Relaxed structures from a DFT study of N on O's site near the interface of amorphous Al2O3 on amorphous InGaZn4O7

They can include metastable forms and reference structures, such as a clean host or a free molecule. Learned potentials proposed many of the starting structures, and made any amorphous part.

A periodic cell (Al104Ga22In22NO309Zn88, charge +1), relaxed in HSE06:
546
Lattice="11 11 0 -11 11 0 0 0 25.5228" pbc="T T T"
Zn 3.584 4.379 0.044
Al 3.628 12.356 0.004
Zn 3.561 15.402 0.036
Al -7.38 12.341 0.055
Zn 0.564 12.344 0.143
O -2.439 18.76 0.145
Zn 0.563 1.351 0.173
O -2.432 7.77 0.177
O -5.471 14.89 0.172
O 5.512 14.89 0.152
Al -0.304 4.595 0.328
Zn 2.27 6.95 0.308
Zn 5.096 8.633 0.343
Al -0.314 15.593 0.331
Zn -0.471 7.91 0.415
Zn -5.912 8.642 0.368
Zn 2.229 17.983 0.377
Zn -0.487 18.922 0.433
O 7.001 9.734 0.536
Ga -4.354 11.502 0.492
Ga 6.653 11.503 0.48
O -3.994 9.734 0.574
In -3.414 5.847 0.655
O 3.205 8.835 0.737
In -3.434 16.829 0.656
O -7.798 8.842 0.777
O 2.999 5.614 1.413
O -4.977 7.219 1.425
O 5.994 7.205 1.403
Zn -2.378 13.303 1.387
Zn 8.633 13.302 1.395
O 2.998 16.619 1.432
O -7.026 12.86 1.711
O 3.966 12.873 1.665
O -0.547 1.582 1.82
O -0.558 12.559 1.789
O -3.214 3.995 2.043
O -3.22 14.975 2.048
O -0.124 4.491 2.114
O 0.867 7.605 2.09
In -3.259 8.469 2.121
In 7.753 8.464 2.072
O -4.111 12.358 2.095
O 6.871 12.383 2.079
O -0.137 15.477 2.122
O 0.872 18.613 2.101
In 5.737 14.22 2.228
In -5.263 14.185 2.282
Zn -6.537 6.546 2.376
Zn 4.465 6.51 2.368
O -2.402 17.59 2.532
Zn 1.374 5.711 2.555
O -2.333 6.606 2.567
Zn -8.628 8.906 2.623
Zn 2.376 8.889 2.555
Zn 1.356 16.717 2.584
Zn -0.307 10.888 2.715
Zn 10.775 10.916 2.77
O -1.445 20.411 2.842
O -1.458 9.351 2.942
O 1.684 10.684 2.987
Ga 3.064 11.971 3.004
O -9.283 10.696 3.056
Ga -7.918 11.971 3.082
Zn 0.337 13.769 3.146
Zn 0.349 2.809 3.154
O 4.818 4.838 3.314
O 4.914 15.903 3.293
Zn -0.518 7.68 3.513
In -2.07 4.831 3.634
O -7.182 7.937 3.632
O 3.789 7.92 3.592
O 6.947 9.635 3.557
In -2.013 15.82 3.587
Zn -0.507 18.764 3.562
O -4.007 9.619 3.669
O 2.196 2.465 3.815
O 4.386 11.019 3.829
Zn 6.285 11.666 3.819
O 2.187 13.433 3.79
O -6.546 11.062 3.882
Zn -4.618 11.669 3.874
O 5.518 13.564 4.336
Zn -5.711 8.997 4.444
Zn 5.3 8.955 4.378
O -5.297 13.545 4.394
O 2.007 16.444 4.435
O 1.946 5.484 4.451
Ga 8.64 10.071 4.483
Ga -2.31 10.02 4.609
In 3.492 14.849 4.574
O -0.788 3.415 4.688
In 3.399 3.891 4.701
O -0.688 11.166 4.722
O -0.79 14.336 4.692
Zn -5.24 5.739 4.848
O 10.284 11.189 4.753
Zn -5.237 16.684 4.777
O 0.925 8.401 4.857
O -0.953 17.24 4.904
O 0.948 19.384 4.874
O -1.049 6.33 5.035
Zn 1.084 10.353 4.999
Zn 2.607 7.335 5.05
Zn 2.617 18.308 5.08
O -3.402 16.042 5.223
O -3.421 5.013 5.284
Zn -9.998 10.329 5.254
O 7.666 11.45 5.309
O 6.301 7.369 5.45
O -3.244 11.454 5.411
O -2.02 19.589 5.486
O -4.632 7.385 5.568
In 0.373 4.845 5.741
Zn 4.233 11.438 5.716
In 0.408 15.821 5.705
O -2.06 8.656 5.829
Zn -6.659 11.533 5.766
Ga -2.897 17.906 5.752
Ga -2.861 6.868 5.911
Zn -1.534 12.588 5.878
Zn 9.413 12.559 5.911
O -6.286 15.594 6.112
O 4.626 15.644 6.084
O 5.115 9.732 6.166
O -5.855 9.785 6.22
O 2.382 11.132 6.2
O -8.534 11.274 6.193
In 6.427 14.224 6.175
In -4.443 14.279 6.196
In -0.228 7.953 6.577
In -0.269 18.924 6.589
O 1.835 3.606 6.655
O 1.744 14.525 6.68
O 3.245 7.692 6.833
O -7.701 7.779 6.832
Zn -4.297 10.789 6.929
Zn 6.624 10.849 6.873
Zn 1.522 1.676 7.019
O 5.314 12.473 6.992
Zn 1.528 12.607 6.991
Zn 5.273 8.08 7.123
O -5.511 12.506 7.099
O 8.162 13.438 7.139
Zn -5.658 8.134 7.225
O -2.702 13.546 7.236
O 0.55 6.151 7.424
Zn -8.212 9.627 7.41
O 0.744 17.168 7.373
O 0.742 20.528 7.395
Zn 2.772 9.554 7.465
N -2.143 18.088 7.529
O -0.298 1.494 7.581
O -0.274 12.31 7.553
O -2.294 6.881 7.741
O 0.813 9.249 7.723
Zn 4.703 5.119 7.974
Zn 4.659 16.083 7.988
O -2.086 16.753 8.104
O 6.245 15.04 8.194
Zn 2.451 17.821 8.242
Zn 2.291 6.821 8.257
O -4.676 15.081 8.316
Zn -1.311 2.862 8.54
Ga 1.977 3.846 8.521
O -5.441 6.743 8.549
O 5.577 6.806 8.518
O -4.202 9.659 8.489
O 6.784 9.814 8.475
Zn -1.18 13.699 8.534
Ga 1.916 14.805 8.507
Zn -6.764 12.178 8.579
Zn 4.216 12.191 8.575
Zn 0.028 21.832 8.616
Zn 0.105 10.739 8.664
Zn -3.701 5.63 8.826
Zn -4.058 13.309 8.775
Zn 6.991 13.365 8.804
O -7.151 10.302 8.91
O 3.824 10.306 8.933
O -8.438 13.125 8.88
O 2.514 13.112 8.918
Zn -0.753 5.727 8.965
In 8.267 8.547 9.026
Zn -3.806 16.642 9.013
Zn -0.384 16.791 8.973
O 3.133 5.123 9.1
In -2.633 8.501 9.12
O 3.057 16.077 9.132
O -2.212 4.468 9.347
O 0.235 14.93 9.344
O 0.409 4.016 9.428
O -1.499 10.148 9.694
O 9.516 10.089 9.689
O 2.447 7.668 9.937
O 5.664 12.428 9.928
O 2.394 18.73 9.89
O -5.327 12.394 9.961
Zn -5.259 10.245 10.117
Zn 5.693 10.293 10.103
O 8.562 13.039 10.077
O -2.415 13.174 10.072
O -9.829 10.955 10.223
O -0.538 7.135 10.284
O 1.194 10.949 10.288
O -3.457 7.119 10.419
Zn -5.466 7.287 10.405
Zn 5.464 7.329 10.376
O -0.453 17.98 10.44
O -3.47 18.09 10.37
In -8.131 9.632 10.672
In 2.854 9.6 10.706
Ga -2.394 11.405 10.789
Ga 8.569 11.35 10.785
In -8.899 12.694 10.956
In 2.169 12.669 11.01
Ga -2.57 3.683 11.111
Ga 1.101 7.255 11.087
Zn 3.454 5.121 11.217
Ga 1.192 18.254 11.163
O -6.214 8.868 11.253
O 4.78 8.876 11.267
Zn 3.494 16.066 11.264
Zn 0.393 4.402 11.397
Zn -0.212 9.969 11.424
O 7.17 10.413 11.382
O -3.811 10.522 11.417
Ga -5.691 13.419 11.428
Ga 5.423 13.469 11.412
O -4.452 14.832 11.41
O 6.614 14.897 11.373
Zn 0.357 15.378 11.393
Zn -0.21 20.941 11.362
O -7.354 14.186 11.481
O 3.717 14.158 11.516
Ga -2.698 14.404 11.466
Zn -2.02 6.986 11.746
O -1.528 15.772 11.684
Zn -2.049 17.992 11.705
O -7.539 11.339 11.816
O 3.499 11.3 11.848
O -1.41 4.95 11.852
O 4.95 6.152 11.921
O -6.053 6.15 11.951
O 0.694 2.645 12.145
O 1.7 5.757 12.075
O 1.202 8.805 12.06
O 9.791 11.392 12.142
O -1.125 11.532 12.081
O 1.716 16.697 12.067
O 1.231 19.843 12.062
O 0.766 13.674 12.178
O -1.586 8.717 12.647
O -1.6 19.656 12.641
Zn -4.522 5.308 12.79
Zn -4.586 16.29 12.816
O -2.519 2.644 12.899
Zn -6.274 7.857 12.989
Zn 4.751 7.863 12.991
Zn -3.269 9.621 13.037
Zn 7.762 9.623 13.029
Ga -0.821 1.925 13.09
O 5.659 12.63 13.142
O -2.591 13.457 13.053
O -5.455 12.616 13.185
Ga -0.758 12.972 13.19
Al -6.97 11.517 13.447
Al 4.159 11.519 13.436
O -2.994 6.27 13.612
O -2.986 17.222 13.554
Zn 0.027 8.585 13.712
Zn -1.322 16.282 13.723
Zn 0.011 19.599 13.688
Zn -1.334 5.294 13.807
O 3.029 7.529 13.889
O 2.985 18.514 13.872
Al 2.017 6.073 14.04
Al 1.992 17.04 14.044
O 6.379 8.317 14.108
O -4.654 8.369 14.093
Ga 7.135 13.435 14.127
Zn -6.728 14.22 14.122
Zn 4.34 14.245 14.124
Zn 1.511 2.729 14.159
O 2.737 4.435 14.246
Ga -3.99 13.318 14.236
Zn 1.635 13.654 14.168
O 2.74 15.406 14.236
O 0.186 17.653 14.157
O 0.238 6.69 14.255
O 4.258 9.964 14.347
O 3.245 12.635 14.334
O -7.898 12.651 14.301
O 0.147 1.255 14.435
O -0.411 3.786 14.416
O -6.806 9.975 14.358
O 0.261 12.219 14.441
O -0.519 14.702 14.352
O -4.814 15.038 14.358
O 6.197 15.078 14.35
O 7.224 10.645 14.622
O -3.805 10.689 14.629
O 1.258 9.621 14.864
Al -3.387 18.3 14.948
O 1.224 20.623 14.853
Al -3.451 7.335 14.981
Al -8.167 8.889 14.959
Al 2.876 8.912 14.959
Al -5.227 9.784 15.266
Al 5.818 9.752 15.266
Al -10.641 11.009 15.567
Al 0.384 10.982 15.599
O 7.804 12.899 15.78
O -1.882 18.798 15.798
O -1.992 7.848 15.857
O -3.228 12.865 15.851
O 1.728 16.973 15.931
O 4.365 5.683 16.019
O 1.85 6.014 16
O -1.284 10.423 15.975
O 9.708 10.414 15.966
Al -2.881 11.159 16.032
Al 8.129 11.192 15.999
O 4.304 16.696 16.011
Al 0.1 17.724 16.001
Al -0.221 3.804 16.134
Al 0.225 6.716 16.075
Al -0.26 14.77 16.085
Al 2.924 15.457 16.149
Al -5.097 15.769 16.067
Al 5.878 15.79 16.073
Al 2.969 4.437 16.161
O -4.25 6.399 16.207
O -6.409 14.222 16.171
O 1.474 14.248 16.243
O 4.606 14.259 16.185
O -4.133 17.36 16.214
O 1.503 3.267 16.281
O -0.951 16.401 16.528
O -0.869 5.447 16.621
O -7.839 8.374 16.596
O 3.197 8.406 16.604
O -5.68 11.164 16.572
O 5.342 11.158 16.564
O -4.654 8.905 16.698
O 6.41 8.898 16.704
O -3.593 4.186 16.981
Al -1.273 8.957 16.985
O -3.633 15.145 17.002
Al -1.262 19.958 16.968
O 0.337 8.198 17.073
O 0.904 11.539 17.096
O -10.108 11.556 17.066
Al 4.849 12.783 17.12
O 0.324 19.166 17.069
Al -6.161 12.777 17.151
O -1.152 13.874 17.239
O -1.155 2.916 17.257
Al 3.515 6.492 17.408
Al 3.53 17.492 17.437
Al 1.62 2.003 17.544
Al 1.617 13.007 17.535
Al 7.965 13.558 17.53
Al -2.481 16.369 17.519
Al -2.411 5.351 17.576
Al -3.043 13.545 17.565
O 7.741 11.018 17.737
Al -4.579 7.447 17.785
Al 6.426 7.464 17.801
Al 1.931 8.65 17.843
O -3.271 10.971 17.763
Al 1.905 19.626 17.844
O 3.081 4.727 17.94
O 3.287 12.537 17.938
O 3.032 15.741 17.925
Al -4.931 10.23 17.993
Al 6.091 10.252 17.986
O -7.72 12.527 17.96
O -4.834 13.328 18.239
O 6.178 13.351 18.209
O -5.961 6.528 18.44
O 5.032 6.557 18.429
O -3.208 6.597 18.551
O 2.42 7.188 18.627
O -3.214 17.606 18.561
O 2.432 18.189 18.643
O -1.504 9.429 18.68
O -1.521 20.426 18.661
O -8.794 10.027 18.829
O 2.23 10.032 18.846
O 1.095 2.945 18.934
O 1.094 13.952 18.922
Al -0.797 3.075 19.116
O -1.823 4.579 19.13
O -5.035 8.799 19.076
O 5.971 8.823 19.071
O -2.201 12.891 19.091
O 8.798 12.903 19.084
Al -0.798 14.078 19.094
O -1.841 15.572 19.073
Al 8.946 11.142 19.237
O -5.919 11.118 19.333
Al -2.058 11.13 19.254
O 5.095 11.146 19.321
Al -7.678 11.321 19.254
Al 3.333 11.346 19.25
Al 2.514 4.186 19.492
Al 2.502 15.192 19.488
Al -5.263 14.105 19.741
Al 5.743 14.106 19.723
O -4.542 4.697 20.065
O 1.142 5.29 20.075
Al -5.805 5.931 20.094
Al 5.193 5.937 20.076
Al -0.988 8.509 20.076
O -7.057 14.112 20.114
O 3.945 14.122 20.096
O -4.546 15.698 20.056
O 1.136 16.297 20.079
Al -2.811 16.622 20.143
O 0.73 19.407 20.135
Al -0.996 19.5 20.055
Al -2.825 5.635 20.163
O 0.737 8.411 20.151
Al 2.033 6.954 20.335
O 10.672 11.25 20.257
O -0.325 11.251 20.265
Al 2.03 17.957 20.346
Al -9.826 10.139 20.42
Al 1.184 10.149 20.423
O -1.683 7.011 20.47
O 7.757 10.811 20.548
O -1.661 17.991 20.456
O 3.575 5.579 20.637
Al -5.959 8.641 20.577
Al 5.042 8.648 20.567
O -3.248 10.803 20.565
O 3.571 16.585 20.64
O -8.559 11.411 20.786
O 2.445 11.431 20.784
O -0.459 3.023 20.95
Al -4.897 11.344 20.87
Al 6.11 11.355 20.863
O -0.468 14.031 20.934
O -7.687 8.336 20.983
O 3.316 8.331 20.971
O 5.899 13.077 21.146
O -5.141 7.159 21.197
O 5.855 7.163 21.182
O -5.099 13.068 21.157
Al 0.576 4.357 21.426
Al 0.57 15.36 21.425
O 5.294 9.996 21.647
O -1.481 20.183 21.631
Al -0.246 1.42 21.669
O -1.474 9.195 21.653
O -5.703 9.983 21.665
Al -0.258 12.43 21.664
Al 4.249 13.644 21.843
Al -6.748 13.632 21.854
O 2.193 3.759 22.049
O -2.631 5.559 22.031
O 2.193 14.763 22.039
O -2.619 16.545 22.014
O 1.84 6.633 22.134
O 1.838 17.643 22.143
Al -1.977 7.304 22.195
Al -2.595 10.488 22.232
Al 8.414 10.489 22.212
Al -1.967 18.295 22.179
O -10.057 10.074 22.352
O 0.95 10.084 22.359
Al 3.288 5.335 22.508
O -1.768 12.132 22.518
O 9.239 12.129 22.514
Al 3.285 16.341 22.509
Al -8.651 11.315 22.577
Al 2.348 11.33 22.576
Al 2.984 8.068 22.736
Al -8.021 8.069 22.752
O -7.044 12.145 22.767
O 3.954 12.159 22.768
O -6.286 15.078 22.825
O 4.717 15.09 22.813
O 1.073 1.613 22.935
O 1.061 12.626 22.931
O -0.214 4.825 22.954
O -3.368 7.944 23.014
O 7.636 7.929 22.992
O -4.165 11.325 22.99
O 6.841 11.328 22.973
O -0.21 15.811 22.963
Al -5.023 7.223 23.089
Al 5.979 7.215 23.072
O -6.785 6.829 23.164
O 4.215 6.826 23.157
Al -2.041 4.591 23.34
O -0.565 7.498 23.27
Al -2.044 15.59 23.34
O -0.56 18.492 23.262
Al -0.383 9.314 23.364
Al -5.936 10.568 23.385
Al 5.07 10.566 23.37
O -3.443 14.386 23.396
O 7.561 14.386 23.397
Al -0.382 20.305 23.363
O -7.748 9.848 23.486
O 3.262 9.849 23.467
Al -3.105 12.666 23.535
Al 7.903 12.664 23.532
Al 0.815 6.358 23.638
Al 0.822 17.361 23.656
Al 1.657 3.266 23.772
Al 1.642 14.281 23.764
O 8.967 9.947 23.875
O -2.034 9.952 23.896
Al -4.955 15.218 24.004
Al 6.046 15.225 23.995
O 2.287 5.093 24.088
O -5.246 8.873 24.09
O 5.756 8.868 24.062
O 2.276 16.098 24.083
O -4.46 5.886 24.218
O 1.932 7.877 24.194
O -4.461 16.88 24.205
O 1.941 18.869 24.222
Al 7.702 8.889 24.528
Al -3.297 8.896 24.556
O -7.985 13.728 24.775
O 3.01 13.749 24.751
Al -8.881 9.573 25.004
Al 2.123 9.575 24.977
O 0.393 3.175 25.084
O -1.917 4.755 25.119
O 0.303 9.546 25.075
O -5.955 11.412 25.082
O 5.056 11.418 25.061
O 0.394 14.178 25.092
O -1.925 15.746 25.12
O 0.299 20.54 25.071
O -2.986 12.473 25.255
O 8.028 12.475 25.254
O 0.355 6.16 25.411
O 0.342 17.162 25.425
O -8.825 11.318 25.514
O 2.186 11.324 25.475
